First-principles data

Calculations on diffusion of the Si vacancy along the coincidence interface of C54 TiSi2(001) with Ru(0001) (matched at 1:3 surface cells, rotated by 29.9°, Ru strained by 2% and 1.4%, with a the shortest axis and c the longest) with RPBE (remark: the same calculation in r2SCAN missed its lab check; an idealized interface) yield an Em along [110] of 0.44 eV, an in-plane migration barrier perpendicular to [110] of 0.44 eV, a lowest-direction migration energy relative to bulk of 0.03 eV and a migration barrier in the easiest direction minus the bulk's, plus the segregation energy of -0.48 eV.
Calculations on an Al atom (in C2H6Al; bonded to 2 C, and to 2 O of the surface) of the adsorbed product of the step O-H* + AlMe3 → O-AlMe2* + CH4 on hydroxylated α-Al2O3(0001) slab carrying 15.3 bridging OH groups per square nanometer of surface (coverage = 0.73/nm2) with HSE06 ΔSCF on r2SCAN+rVV10 geometries (remark: its lab check passed, but had no case like this; the product may have lower forms) yield a binding energy offset of the aluminum 2p3/2 photoemission peak from the substrate's own peak of -0.63 eV.
Calculations on the dissociation of adsorbed MoO(OH)I2 into adsorbed MoO2I2 and H on Mo(111) with harmonic transition-state theory on rev-vdW-DF2 (remark: this method missed its lab check on barriers; the barrier may be far too high, as the path may not begin at the reactant's lowest pose) yield a log10(k1/s⁻¹), forward step, T = 200 °C of -4.6, a log10(k1/s⁻¹), forward step, T = 300 °C of -1.6 and a log10(k1/s⁻¹), forward step, T = 400 °C of 0.5.
Calculations on h-BN-like bulk AlN (layers kept flat) with 8.33% cation-site Hf and 8.33% anion-site C substitution (zero pressure, one Al44Hf4C4N44 SQS) with r2SCAN+rVV10 yield an effective CN of Al of 4.5, an average bond length of Al of 1.958 Å, an effective CN of Hf of 4.8, an average bond length of Hf of 2.099 Å, an effective CN of N of 4.5 and an average bond length of N of 1.964 Å.
Calculations on the gas-phase electron-impact dissociative ionization e + ReI2 → ReI⁺ + I + 2e with PBE0-D3(BJ)//ωB97X-D3(BJ) (remark: not checked against measurements) yield a minimum energy thermochemically required for the reaction at 0 K of 10.91 eV.
With PBEsol, we obtain for o-ZrO2 (Pca2₁, polar) (stress-free, uniform polarization reversal with the polar and spacer layers swapping roles) (remark: not checked against measurements; another path to the same state is lower) an energy barrier to polarisation reversal, ΔEb of 108.0 meV per formula unit.
Calculations on substitutional N at the O site in a-InGaZnO with In:Ga:Zn = 2:2:1 (charge +1, as N bonded to an O, with O bonded to In at 2.17 Å, and N bonded to Ga at 1.92 Å, In at 2.17 Å, In at 2.22 Å) with r2SCAN (remark: a learned potential made the glass) yield an oxygen–nitrogen bond length of 1.496 Å, a highest harmonic LVM wavenumber of the defect in a rigid host of 787 cm⁻¹, a Bader charge on that O atom of -0.83 e and a Bader charge on that N atom of -0.90 e.
Calculations on heavily gallium-doped InAs (F-43m, 1.1×10²¹ dopant atoms/cm³ on 6.25% of the indium sites) (neutral dopants in a periodic supercell, lattice constants fixed at the undoped r2SCAN+rVV10 values, without SOC) with LAK on r2SCAN geometries (remark: not checked against measurements) yield an rms electron–impurity matrix element times supercell volume at momentum transfer 1.03 Å⁻¹, 1.19 eV from the band edge of 33 eV Å³.